oxygen vacancy (V_O) close to the interface between amorphous La2O3 and amorphous HfO2, d = 0.5 Å from interface 1 into a-HfO2, first shell 2 Hf / 2 La by HSE06 (remark: one site in one model; a lower structure may be missing; this method missed its lab check; includes rebonding) -> unrelaxed trap level (+2 → +1, initial-state geometry) above the valence band top of amorphous La2O3 4.78 eV, relaxation energy after the vertical transition from charge +2 to +1 1.22 eV, unrelaxed trap level (+1 → +2, initial-state geometry) above the valence band top of amorphous La2O3 2.12 eV, relaxation energy after the vertical transition from charge +1 to +2 1.45 eV, offset ΔQ of the potential energy minima in the configuration coordinate diagram, +2/+1 8.5 amu^½ Å
CH3CHCH2NCH3* → CH3CHCHNCH3* + H*, Al/Cu-terminated θ-CuAl2(101) by rev-vdW-DF2 (remark: this method missed its lab check; the surface itself rearranges) -> activation energy (E_a) relative to the adsorbed reactant state 1.11 eV
an extra Ge atom in amorphous WSi2, relaxed from the largest voids, mean over sites by r2SCAN (remark: this method missed its lab check; a learned potential made the glass; other atoms move most in some hops; single hops understate the barrier to diffusion) -> minimum single-hop barrier 0.85 eV, solution energy at the saddle point of the lowest-barrier hop, relative to bulk Ge 2.05 eV
platinum dialuminide (Fm-3m), point defect Hf_Al, rich limits from the elemental reference phases or the onset of spontaneous vacancy formation, neglecting secondary compound phases by PBEsol on r2SCAN geometries (remark: not checked against measurements) -> heat of solution of bulk hafnium at the Pt-rich limit -0.87 eV, heat of solution of bulk hafnium at the Al-rich limit 0.43 eV
In-Ga-Zn oxide (amorphous, 4:1:1 metal atomic ratio), In atom (bonded to 6 O; 3.63 Å from the defect) at an O vacancy (charge 0; the missing O was bonded to 4 In; nearest metals In at 1.6 Å, In at 1.9 Å, In at 2.0 Å, In at 2.7 Å and In at 3.6 Å) by HSE06 on r2SCAN geometries (remark: such values missed their lab check, which had only other elements; a learned potential made the glass) -> ¹¹⁵In quadrupolar coupling constant C_Q -253 MHz
boron phosphide (F-43m), Ga_B at the (111) CTB, ortho-twin, in the 0 charge state by r2SCAN (VASP) -> V_rel (far from the fault) 14.6 Å³
amorphous In-Ga-Zn oxide (In:Ga:Zn = 3:1:1), Ga atom (with a share of the trapped electrons; neighbours O at 1.86, 1.90 and 1.91 Å; nearest metal In at 2.70 Å; 1.71 Å from the defect) at an O vacancy with one H 2.9 Å away (charge -1; as H on metal; the missing O was bonded to 2 In, 1 Ga and 1 Zn; the metals nearest to the vacant site are In at 1.4 Å, Ga at 1.7 Å, In at 2.5 Å, Zn at 2.5 Å and In at 3.6 Å) by r2SCAN (remark: such values missed their lab check; a learned potential made the glass; metals trap two of the electrons, and in HSE06 such forms are almost never as stable as charge +1) -> ⁷¹Ga QCC (C_Q) 13.0 MHz, quadrupole asymmetry parameter η 0.68
antipolar orthorhombic (Pbca) ZrO2 with Sc on 3.12% of the cation sites and Cl on 1.56% of the anion sites, stress-free, one quasi-random Zr31ScO63Cl cell by HSE06 on r2SCAN+rVV10 geometries (remark: not checked against measurements) -> energy above the polar orthorhombic phase (Pca2_1) -8.5 meV per formula unit